First-principles data

C15H10BrNO2 (Cc, no. 9); r²SCAN+rVV10; electron effective mass me* at 10° to [10−1] 5.3 m₀; electron effective mass me* at 26° from c 8.5 m₀; me*[010] 11 m₀
La3ScS6 (R-3); r²SCAN+rVV10; conduction-band effective mass parallel to the ab plane 2.6 m₀; me* along c 4.4 m₀
NaCr3O8 (C2/m, no. 12); r²SCAN+U; me*[010] 2.7 m₀; electron effective mass me* at 30° from c 4.4 m₀; effective electron mass at 30° to the a* axis 14 m₀
Rb3LuP2 (Ibam, no. 72); r²SCAN+rVV10; electron mass parallel to the a-axis 0.37 m₀; me* along c 0.41 m₀; me*[010] 0.44 m₀
C4H4ILiO5 (P21/c, no. 14); r²SCAN+rVV10; electron effective mass me* at 12° from c 2.1 m₀; effective electron mass at 12° to the a* axis 4.9 m₀; me*[010] 8.0 m₀
KPdPaS3 (Cmcm, no. 63); r²SCAN; electron mass parallel to the a-axis 3.5 m₀
C22H34Al2N2 (P-1); r²SCAN+rVV10; electron effective mass me* at 6° to [101] 2.1 m₀; electron effective mass at 9° from the normal to the ac plane 17 m₀
FeGeMoO6 (P42nm, no. 102); r²SCAN+U; conduction-band effective mass parallel to the ab plane 3.8 m₀; me* along c 21 m₀
SrMgSbBr (R-3m, no. 166); r²SCAN+rVV10; conduction-band effective mass parallel to the ab plane 0.27 m₀; me* along c 0.92 m₀
K3AsO3Se (P21/m, no. 11); r²SCAN; electron effective mass me* at 11° to [10−1] 0.38 m₀; me*[010] 0.52 m₀; electron effective mass me* at 4° to [101] 0.60 m₀
C16H10O2S (P-1); r²SCAN+rVV10; electron effective mass at 9° from the normal to the ac plane 20 m₀; electron mass 10° off the a-axis 50 m₀
SnGe(PO4)2 (C2/m, no. 12); r²SCAN; electron effective mass at 14° from the normal to the ab plane 0.45 m₀; me*[010] 0.49 m₀; electron mass 14° off the a-axis 0.99 m₀
Gd2ZnO4 (C2/m, no. 12); r²SCAN; me*[010] 0.53 m₀; electron effective mass me* at 6° from c 0.54 m₀; effective electron mass at 6° to the a* axis 0.62 m₀
C2H8INS (P21/c, no. 14); r²SCAN+rVV10; effective electron mass at 21° to the a* axis 0.42 m₀; me*[010] 1.7 m₀; electron effective mass me* at 14° to [10−1] 2.1 m₀
Cu2PdCl4 (I4/m, no. 87); r²SCAN; conduction-band effective mass parallel to the ab plane 3.8 m₀; me* along c 5.1 m₀
AgSCl5 (Imma, no. 74); r²SCAN+rVV10; me*[010] 0.18 m₀; electron mass parallel to the a-axis 2.6 m₀; me* along c 49 m₀